Calculated properties

With r²SCAN+U, we obtain for the (01-1) surface of Zr2MoO6 [P-1] (ending in O over O and Zr2MoO2) an occupied surface-state energy relative to the VBM of 0.76 eV and a mean tensile surface stress (τ11 + τ22)/2 of 3.2 N/m.
Calculations on the Au2Sb3Xe2F19 (010) surface [P-1] (a half-occupied layer of F termination above Xe, from the bulk band edges) with HSE06 yield an E_vac − E_VBM of 8.37 eV.
With r²SCAN+rVV10 with HSE06 band edges, we obtain for a silicon dopant on a gallium site (SiGa) in Ga5As3Se3 [Pmm2] (2g site at (0, 0.34, 0.01)) a charge-state transition level (+1/0) referenced to the VBM of 1.41 eV and a charge-state transition level (+1/0) under the CBM of 0.06 eV.
With r²SCAN, we obtain for a neutral tantalum vacancy defect (VTa) in Co2Ta9S6 [P-62m] (6k position, fractional coordinates 0.2, 0.74, 0.5, Ta-rich chemical potentials) a ΔEf without atomic relaxation of 3.02 eV and a ΔM_net of 0.0 μB.
Calculations on a random alloy of Ta1.875Ru0.125O5 [C2/c] with r²SCAN yield a heat of formation of -2.95 eV per atom.
Calculations on interstitial O in ilmenite-type LiNbO3 [R-3] (in the growth that favours it most) with r²SCAN with HSE06 band edges yield a formation energy ΔEf with the Fermi level at the center of the bandgap of 2.24 eV.
Calculations on a fluorine dopant on a selenium site (FSe) in ordered GeTe0.75Se0.25 [R3m] (in the growth limit that most favours this defect) with r²SCAN+rVV10 with HSE06 band edges yield a formation energy E_f of the defect with charge 0 for a Fermi level at the top of the valence band of 0.89 eV, a formation energy E_f of the defect with charge -2 for a Fermi level at the top of the valence band of 1.18 eV and a formation energy E_f of the defect with charge -3 for a Fermi level at the top of the valence band of 1.21 eV.
With DD-RSH-CAM, we obtain for a tin dopant on an aluminum site (SnAl) in Al7BN8 [Cm] (at (0.34, 0.24, 0.17) on the 4b Wyckoff position) an emission linewidth at 300 K for hole capture by the 0 charge state of 0.79 eV.